HISS run on alpha-quartz SiO₂ [P3₂21, trigonal], P_Si-Hᵢ pair, total magnetization (μB): 0 for q = +2, 1 for q = +1 (remark: it has rearranged away from the named sites; one charge is never the lowest (negative U); the pair isn't bound at some charges) finished: ΔQ in the one-dimensional configuration coordinate diagram (+2/+1) = 7.27 amu^½ Å, maximum atomic displacement between charge states +2 and +1 = 1.04 angstrom
r2SCAN+rVV10 run on atomic Br adsorbed on bare monoclinic HfO2(-111), coverage 0.76 per nm² finished: deformation energy of the surface = 0.37 eV, ΔE_int of the deformed adsorbate and slab = -1.67 eV, non-local dispersion part of the adsorption energy = -0.21 eV, change in vibrational zero-point energy (ZPE) due to adsorption = 0.02 eV, harmonic wavenumber of the highest-frequency adsorbate mode = 178 cm-1